Computed values

1. orthorhombic CV2 [Pbcn, #60], +2% uniaxial strain parallel to [100]: r²SCAN longest V–neighbour distance in the first coordination sphere 2.039 Å, mean transverse strain ε_trans -0.528 %
2. orthorhombic V4AlB5 [Amm2, #38], at 3 gigapascals: r²SCAN longest V–neighbour distance in the first coordination sphere 2.366 Å, volume change -1.315 %
3. Mo3VS2Se6 [Pm], -1.2% biaxial strain in the (001) plane: r²SCAN+D3(BJ) longest V–neighbour distance in the first coordination sphere 2.462 Å, ε_⊥ (normal to the (001) plane) 0.540 %
4. VCoSi [Pnma]: r²SCAN longest V–neighbour distance in the first coordination sphere 3.124 Å
5. orthorhombic Nb3V [Cmcm, #63], -1% uniaxial strain parallel to [001]: r²SCAN longest V–neighbour distance in the first coordination sphere 3.322 Å, mean transverse strain ε_trans 0.377 %
6. V4Pd4AgAu3 [C2], -0.5% biaxial strain in the (001) plane: GGA-PBEsol (remark: doubtful) longest V–neighbour distance in the first coordination sphere 2.796 Å, ε_⊥ (normal to the (001) plane) 0.494 %
7. monoclinic MgV2P2O10 [C2/m, #12], +2% uniaxial strain parallel to [010]: HSE longest V–neighbour distance in the first coordination sphere 1.594 Å, mean transverse strain ε_trans -0.351 %
8. Hf2ZrVN4 [Pmmm], at 3 GPa: r²SCAN longest V–neighbour distance in the first coordination sphere 2.235 Å, volume change -1.119 %
9. V3Se4 [P-1], +0.75% uniaxial strain along [001]: GGA-PBEsol longest V–neighbour distance in the first coordination sphere 2.803 Å, mean transverse strain ε_trans -0.185 %
10. monoclinic Mo2WVSe5Te3 [Pm, #6], at 1.5 gigapascals: r²SCAN+D3(BJ) longest V–neighbour distance in the first coordination sphere 2.668 Å, volume change -3.398 %
11. ZrVW [Imma], +2.4% uniaxial strain along [001]: r²SCAN longest V–neighbour distance in the first coordination sphere 2.665 Å, mean transverse strain ε_trans -0.893 %
12. ZrVS3Se [Pm], -0.75% uniaxial strain along [010]: rVV10 longest V–neighbour distance in the first coordination sphere 2.517 Å, mean transverse strain ε_trans 0.173 %
13. orthorhombic VW3 [Immm, #71], (010) plane strained biaxially by -0.8%: r²SCAN longest V–neighbour distance in the first coordination sphere 2.717 Å, ε_⊥ (normal to the (010) plane) 0.743 %
14. TiHf2VO8 [C222], +1% biaxial strain in the (100) plane: r²SCAN longest V–neighbour distance in the first coordination sphere 1.967 Å, ε_⊥ (normal to the (100) plane) -1.173 %
15. triclinic SrSbVO5 [P-1, #2], (100) plane strained biaxially by -2%: HSE longest V–neighbour distance in the first coordination sphere 1.749 Å, ε_⊥ (normal to the (100) plane) 0.883 %
16. orthorhombic Ba2VO3H [Immm, #71]: HSE longest V–neighbour distance in the first coordination sphere 2.005 Å